| compound | symmetry | system | method | remark | result |
|---|---|---|---|---|---|
| NbTiN | P4/nmm | - | SevenNet-l3i5 (machine-learned potential) | - | formation energy -0.90 eV/atom |
| CuAl7 | Cmmm, No. 65 | - | HISS | - | volume 15.6 Å³/atom |
| Na2CdOTe | P4/mmm | - | r²SCAN+D3(BJ) | - | onset of strong absorption (10 per μm) 2.012 eV; reflectance at 589 nm 23.34 %; refractive index at 589 nm 2.766; extinction coefficient at 589 nm 0.500; refractive index at 193 nm 1.525; extinction coefficient at 193 nm 1.581 |
| Cd2SiO4 | I-42d, No. 122 | - | HSE06+BSE | - | refractive index at 589 nm with excitons 1.922 |
| TiAlB4 | P6/mmm, No. 191 | 2 + 2 superlattice | DFT-r2SCAN | - | density 3.852 g/cm³; mean distance to the nearest neighbour 1.939 Å; lattice constant a 3.001 Å; lattice constant c 13.06 Å; mean distance from Ti to its 12 nearest neighbours 2.388 Å; mean distance from Al to its 12 nearest neighbours 2.373 Å |
| Mg3Ir2Ag | P4/mmm, No. 123 | - | r²SCAN+rVV10 | - | density of states within about 0.2 eV of the Fermi level 0.291 states/eV per atom |
| double perovskite Sr2AlTaO6 | - | - | DFT-r2SCAN | - | lowest optical phonon at the zone centre (negative if imaginary) 47.20 cm⁻¹; mean electronic relative permittivity 4.016; long-wavelength refractive index (mean over directions) 2.004; birefringence (extraordinary less ordinary index) 0.000 |
| RbNa4CuO2Se | P4/mmm, No. 123 | - | MACE-MPA-0 (machine-learned potential) | - | formation energy -1.13 eV/atom |
| HfTiSe4 | P2/m | - | vdW-DF2 | - | lowest optical phonon at the zone centre (negative if imaginary) -112.2 cm⁻¹ |
| MgVPb | P4/nmm, No. 129 | at 4 GPa | DFT-PBEsol | - | volume 18.9 Å³/atom |
| In5NP4 | R3m, No. 160 | +1.5% uniaxial strain along [0001] | GFN1-xTB (tight binding) | - | volume 25.0 Å³/atom |
| ScZrRuRh | F-43m | - | DFT-PBEsol | - | lowest optical phonon at the zone centre (negative if imaginary) 169.0 cm⁻¹; electron-phonon coupling constant λ 0.173; electrons' mean free path at 300 K 20.54 nm |
| Hf8In | I4/mmm, No. 139 | - | DFT-PBEsol | - | bulk modulus 109 GPa |
| RhGeO4 | Cmmm | +2% uniaxial strain along [010], other dimensions held | DFT-PBEsol | without LO-TO splitting | highest zone-center phonon frequency 752 cm-1 |
| SnPt2Se6 | P-3m1, No. 164 | - | r²SCAN+D3(BJ) | - | volume 22.8 Å³/atom |
| In7P5Sb2 | R3m, No. 160 | - | PET-OMat-S (machine-learned potential) | - | bulk modulus 49 GPa |
| Ni4SiGe | Imma | - | DFT-HSE06 | - | density of states within about 0.4 eV of the Fermi level 0.183 states/eV per atom |
| Ga2In2As2PSb | P2, No. 3 | - | DFT-HSE06 | - | theoretical smallest direct gap 0.401 eV; hole mass (harmonic mean over directions) 0.083 m_e |
| Cd5STe4 | R3m | -0.8% uniaxial strain along [1-100] | DFT-HSE06 | - | theoretical band gap 1.11 eV |
| TaRuCu2 | I4/mmm, No. 139 | - | DFT-PBEsol | - | lowest optical phonon at the zone centre (negative if imaginary) 141.6 cm⁻¹; resistivity from phonons at 300 K (in the basal plane) 14.69 μΩ cm; resistivity from phonons at 300 K (along c) 24.37 μΩ cm; electron-phonon coupling constant λ 0.335; electrons' mean free path at 300 K 9.595 nm |
| CsNa2BiF6 | R3 | - | DFT-r2SCAN | - | volume 17.2 Å³/atom |
| NiGaO3 | P6_3/mmc, No. 194 | +0.5% biaxial strain in the (11-20) plane | DFT-r2SCAN | - | lowest optical phonon at the zone centre (negative if imaginary) 64.58 cm⁻¹ |
| TiRhCu | I4mm, No. 107 | - | DFT-HSE06 | - | density of states within about 0.2 eV of the Fermi level 0.188 states/eV per atom; mean Fermi velocity 4.956 10⁵ m/s |
| TiGeO4 | Cmmm | at 5 GPa | rigid-ion Morse (force field) | - | volume 9.7 Å³/atom |
| TaVIr2O8 | Immm, No. 71 | - | SevenNet-0 (machine-learned potential) | - | volume 11.3 Å³/atom |
| IrRuPt2O8 | Immm | - | SevenNet-l3i5 (machine-learned potential) | - | shear modulus (Hill average) 86.72 GPa; Young's modulus (Hill average) 232.4 GPa; highest zone-centre vibration of the computed cell 751.0 cm⁻¹; Poisson's ratio (Hill average) 0.340; longitudinal speed of sound in a polycrystal 5.983 km/s; transverse speed of sound in a polycrystal 2.945 km/s |
| Zr2TiSe4S2 | C2/m | - | rVV10 | - | lowest optical phonon at the zone centre (negative if imaginary) -82.72 cm⁻¹ |
| Li2In | Cmcm, No. 63 | - | DFT-PBEsol | - | density of states within about 0.2 eV of the Fermi level 0.272 states/eV per atom; Drude plasma energy (mean over directions) 5.469 eV; resistivity times mean free path, ρλ (mean over directions) 14.71 10⁻¹⁶ Ω m² |
| CaAgZn2 | R-3m | - | DFT-PBEsol | - | elastic constant C13 23.48 GPa; elastic constant C33 42.25 GPa; elastic constant C44 19.08 GPa; Drude plasma energy (mean over directions) 6.340 eV; Drude plasma energy (in the basal plane) 6.945 eV; Drude plasma energy (along c) 4.909 eV |
| RuNi3Al4 | P4/mmm | - | OFR2 | - | density of states within about 0.2 eV of the Fermi level 0.471 states/eV per atom |
| CsKRbIrH6 | F-43m, No. 216 | - | r²SCAN+D3(BJ)-ATM | - | formation energy -0.46 eV/atom |
| Pd2P4S5O7 | P1, No. 1 | - | DFT-PBEsol | - | formation energy -1.13 eV/atom |